DFT results

The etch step (*Si)GeCl3 + HF(g) → *SiH + GeCl3F(g) (HF breaking the last Ge-Si back bond) on Si(111), with one H on each top Si atom (1.15 nm² cell) was studied in transition-state theory on rev-vdW-DF2//r2SCAN+rVV10 (remark: r2SCAN+rVV10 missed its lab check on barriers), where its log10 of the gas-surface reaction rate per open site in s⁻¹ at 1 Torr and 25 °C, gas phase as the initial state equals -29.1, its log10 of the gas-surface reaction rate per open site in s⁻¹ at 1 Torr and 250 °C, gas phase as the initial state equals -15.4, its log10 of the gas-surface reaction rate per open site in s⁻¹ at 1 Torr and 600 °C, gas phase as the initial state equals -8.0, its log10 of the kinetic constant in s⁻¹ for the adsorbed molecule passing over the barrier at 25 °C equals -23.6 and its log10 of the kinetic constant in s⁻¹ for the adsorbed molecule passing over the barrier at 250 °C equals -8.5.